Calculated properties

Calculations on FeCu4Al5 (1 0 1) (P4/mmm) (thickness t = 5.7 Å) with PET-OMat-S (machine-learned potential) yield a surface energy of 1.6 J/m2.

Calculations on zinc-blende gallium arsenide (1 1 0) (thickness t = 8.0 Å) with MACE-MPA-0+D3(BJ) (machine-learned potential) yield a surface energy of 0.8 J/m2. When it is measured, the surface energy is 0.73 J/m² (single crystal, (110) face, indentation bend fracture).

Calculations on ordered Cd0.75Zn0.25O (0 1 0) (C2/m) (thickness t = 6.6 Å) with DFT-r2SCAN yield a surface energy of 1.4 J/m2.

With DFT-r2SCAN, we obtain for the (10-10) surface of In (P63/mmc) (11.4 Å film) (remark: doubtful: it includes the strain energy of another functional's geometry) a surface energy of 0.3 J/m2. Experiment gives In (I4/mmm) a mean surface energy of 0.63 J/m² (generally measured just below melting point).

With SevenNet-l3i5 (machine-learned potential), we obtain for Ru2FeSn (1 1 0) (Fm-3m) (thickness t = 8.7 Å) a surface energy of 1.6 J/m2.

With PBE+D3, we obtain for the (11-20) surface of CdSnPSb (R3m) (4.4 Å film) (remark: doubtful: it includes the strain energy of another functional's geometry) a surface energy of 0.5 J/m2.

Calculations on Pb5S3SeTe (11-20) (R3m) (thickness t = 6.4 Å) with PET-OMat-S (machine-learned potential) yield a surface energy of 0.4 J/m2.

With MACE-MPA-0 (machine-learned potential), we obtain for the (010) surface of InGaAl2P4 (Cm) (3.9 Å film) a surface energy of 0.6 J/m2.

Calculations on orthorhombic calcium manganite (1 0 0) (thickness t = 10.6 Å) with DFT (LDA) (remark: not the ground state; doubtful: it includes the strain energy of another functional's geometry) yield a surface energy of 1.5 J/m2.

Calculations on the (100) surface of MgPbO2 (P4/nmm) (6.4 Å film) with PET-OMAD-S+D3(BJ) (machine-learned potential) yield a surface energy of 1.3 J/m2.

Calculations on the (100) surface of IrCoNiSi6 (I4mm) (3.9 Å film) with SevenNet-l3i5 (machine-learned potential) yield a surface energy of 1.4 J/m2.

With PW91, we obtain for Li2HfN2 (10-11) (P-3m1) (thickness t = 5.0 Å) a surface energy of 1.4 J/m2.

With MACE-MPA-0 (machine-learned potential), we obtain for W2MoSi6 (0 0 1) (C222) (thickness t = 6.6 Å) a surface energy of 1.8 J/m2.

Calculations on TaWMo2 (1 1 0) (Fm-3m) (thickness t = 4.5 Å) with DFT-PBE yield a surface energy of 2.8 J/m2.

Calculations on ordered Hf0.5Zr0.5O2 (1 0 0) (P2_1) (thickness t = 15.1 Å) with DFT-PBE (remark: doubtful: it includes the strain energy of another functional's geometry) yield a surface energy of 1.5 J/m2.

Calculations on the (110) surface of TiTaC2 (P4/mmm) (8.8 Å film) with PET-OMat-S (machine-learned potential) yield a surface energy of 1.4 J/m2.